{"compound": "TiCoSi (001) surface", "space_group": "Pnma", "system": "6.9 Å thick layer", "method": "MACE-MPA-0 (machine-learned potential)", "surface energy [J/m^2]": 2.74}
{"compound": "zinc-blende BP", "space_group": "F-43m", "system": "(110) surface, 14.4 Å film", "method": "r²SCAN", "remark": "doubtful: it includes the strain energy of another functional's geometry", "surface energy [J/m^2]": 2.10}
{"compound": "VW3", "space_group": "Cmmm", "system": "(010) surface, 11.1 Å film", "method": "GGA-PBEsol", "surface energy [J/m^2]": 3.49}
{"compound": "AuInTe₂ (112̄0) surface", "space_group": "P3m1", "system": "9.3 Å thick layer", "method": "PET-OMat-S (machine-learned potential)", "surface energy [J/m^2]": 0.11}
{"compound": "Ta₂TiC₃ (100) surface", "space_group": "C2/m", "system": "19.8 Å thick layer", "method": "optB88-vdW", "remark": "doubtful: it includes the strain energy of another functional's geometry", "surface energy [J/m^2]": 1.99}
{"compound": "FeTeS (100) surface", "space_group": "Pmn2₁", "system": "3.6 Å thick layer", "method": "GGA-PBEsol", "remark": "doubtful", "surface energy [J/m^2]": 0.87}
{"compound": "RuCoAl2", "space_group": "P4/mmm", "system": "(110) surface, 6.2 Å film", "method": "DFT-LDA", "remark": "doubtful: it includes the strain energy of another functional's geometry", "surface energy [J/m^2]": 2.67}
{"compound": "TiS (112̄0) surface", "space_group": "P6̄m2", "system": "9.7 Å thick layer", "method": "GGA-PBEsol", "surface energy [J/m^2]": 2.01}